Computed values

Compound; Space group; Case; Theory; Result
tetragonal AlIn₂Te₄; #82; -; MS-B86bl; mean density of states in a window of roughly ±0.2 eV centred on EF 0.344 states/eV per atom
monoclinic Se₄Sn₂Te₂Ti; #12; -3% equibiaxial strain in (001), other strain components zero; DFT-HSE06; mean density of states in a window of roughly ±0.2 eV centred on EF 0.143 states/eV per atom
tetragonal AuTa₂; #139; -; TPSS; "mean density of states in a window of roughly ±0.2 eV centred on EF 0.600 states/eV per atom; mean Fermi speed 5.688 10⁵ m/s"
Mo3W3Si2; R32; +1% biaxial strain in the (0001) plane; vdW-DF3-opt2; mean density of states in a window of roughly ±0.2 eV centred on EF 0.469 states/eV per atom